Calculated properties

a mean-field microkinetic model on optB88-vdW//rev-vdW-DF2 (worse than guessing on published processes) run on thermal ALD of Mo5Si3 on Si-terminated Mo5Si3(110) from Mo(CO)6, then SiH4, then H2, doses: 10 Pa for 2 s then 100 Pa for 10 s then 100 Pa for 10 s, with 5 s purges (remark: this model missed its lab check; growth from the precursor alone may be false; the model has no sink for the precursor's carbon, so any that stays limits growth; unlimited, CVD-like growth from an endless supply of gas, off the film's composition) finished: net Mo growth per cycle (400 °C) = 0.99 atoms/nm², net Si growth per cycle (400 °C) = 2.0 atoms/nm²
r2SCAN + T-matrix and Boltzmann transport run on diamond cubic Si (Fd-3m), Sr on Si's site, charge +1, 1 unpaired electron, Sr relaxed off the site, no free-carrier scattering, 1e20 defects/cm³ (remark: this method missed its lab check on dopants that give free carriers; leaves out scattering by the defect's spin or reorientation; rough, as its spin state depends on the k-points; rough, as an atom is too loosely held to be harmonic) finished: reduction of the lattice thermal conductivity at 300 K = 73 %, added thermal resistivity at 300 K = 16 m K/kW
PBEsol ΔSCF on r2SCAN geometries run on W(110)/a-Al2O3/W(110) (+6.2 O/nm²), Al atom (bonded to 5 O at 1.81 to 1.94 Å; 2.3 Å from the defect's centre; 3.4 Å into the amorphous Al2O3 from the electrode's outer plane) at an O vacancy (3.8 Å into the amorphous Al2O3 from the electrode's outer plane) in a stack (remark: atoms' shifts narrowly missed their lab check; one small model of the interface; the stack has a lower, rebuilt form; includes a wider rearrangement of the stack; a lower structure may be missing; a final state screened by an electron from the metal, up to 1 eV under the poorly screened one; the oxide's binding energies are probably too high) finished: core-level Al 2p binding energy (from the Fermi level, calibrated to one measured line) = 75.81 eV
rev-vdW-DF2 run on solid Zn4(C7H14NO2)4(Me)4 (C7H14NO2 has SMILES CC(C)N(C(=O)[O-])C(C)C), molecular crystal structure, sp. gr. P41, primitive cell containing 4 f.u. finished: density = 1.372 g/cm³, lattice constant a = 12.794 Å, lattice constant c = 26.583 Å
r²SCAN run on amorphous In-Ga-Zn oxide (In:Ga:Zn = 5:1:6), Zn atom (neighbours O at 1.91, 1.93, 2.09 and 2.12 Å; nearest metal Zn at 2.80 Å), defect-free, quenched sample 7 (remark: not checked against measurements; a learned potential made the glass) finished: initial-state Zn 1s binding-energy shift (relative to its element's mean in the defect-free film) = 0.60 eV
ωB97M-V/SMD//B3LYP-D4 with no outer waters run on [NbOBr(OH)2(H2O)2] in aqueous solution, geometry: distorted octahedral, multiplicity: 1 finished: HOMO energy = -9.890 eV, LUMO energy (may be a diffuse state) = 0.433 eV, continuum solvation energy = -141.5 kJ/mol, dipole moment = 12.66 D
r2SCAN+rVV10//rev-vdW-DF2 run on elementary step SiI2OCH3(ad) → CH3O(ad) + SiI2(ad) on HfSi(210) terminated by Si atoms (axis order b < c < a) (remark: not checked against measurements) finished: reaction energy (each species adsorbed separately) = -0.02 eV
r2SCAN on HSE06 geometries run on ordered Hf0.5Zr0.5O2 (No. 7), fluorine at the oxygen position neighboring nitrogen at the oxygen position, polar orthorhombic phase, Hf and Zr in alternate (001) planes, charge -1, spin 1/2, on the O site with 1 Hf and 2 Zr at a mean 2.11 Å and the O site with 2 Hf and 2 Zr at a mean 2.19 Å, about C1 symmetry, nucleus: Zr with 7 O at 2.08 to 2.21 Å, 3.31 Å from the atom with the most spin (remark: hardly checked against measurements for such a metal; the orbital term is left out, and may be large; the isotropic part lacks core polarization; in a test radical the isotropic part was over 25% off the all-electron value) finished: axial ⁹¹Zr hyperfine coupling b (A∥ = a + 2b) = -3.75 MHz
RPBE ΔSCF on r2SCAN+rVV10 geometries run on TiN(111) covered by 2/3 ML O + 1/3 ML OH, both on the N sites that continue the bulk lattice, N atom (in C8H27HfN4; bonded to 2 C and Hf) of reacted Hf(NMe2)4 (turned into C8H27HfN4 (with H3 from the slab, on O)), adsorbate coverage of 0.62 per nm² (remark: not checked against measurements; an idealized termination; other products may be lower; the hole is probably overscreened in this small cell; a charge-transfer final state, so the main line may lie higher) finished: core-level N 1s binding-energy shift (relative to N bonded to 2 C and Hf in gaseous Hf(NMe2)4, after adding the adsorbate-free surface's work function) = 0.00 eV
r²SCAN run on titanium dioxide (No. 141), anatase structure, shear on the (010) plane along [100], all other stress components relaxed (remark: not checked against measurements; in r2SCAN an instability sets in before the peak) finished: engineering shear strain at the peak stress = 38.5 %
rev-vdW-DF2 run on clean Mo(110), band of the Mo-C stretch of C bonded to three Mo and O (one mode per cell) at the reacting site after the step Ru(dmbd)(CO)3 → Ru(dmbd)(CO)2* + CO* (dmbd = 2,3-dimethylbutadiene), cell area 1.1 nm² (remark: not checked against measurements; the product may have lower forms) finished: infrared intensity (per cell, field normal to the surface) = 0.2 km/mol
PBEsol ΔSCF on r2SCAN+rVV10 geometries run on fluorinated monoclinic HfO2(001) surface with 7.6 bridging F atoms per nm², F atom (in C5HF6O2; bonded to C; F-C 1.33 Å; one of 3 alike) of reacted hexafluoroacetylacetone (enol) (split into C5HF6O2 (on Hf) and H (on O)), adsorbate coverage of 0.95 per nm² (remark: its lab check passed, but had no case like this; one of several forms of this termination; the surface is metastable, as it has a lower form; other products may be lower) finished: core-level F 1s binding energy (from the vacuum level of the adsorbate-free surface, calibrated to one measured line) = 693.73 eV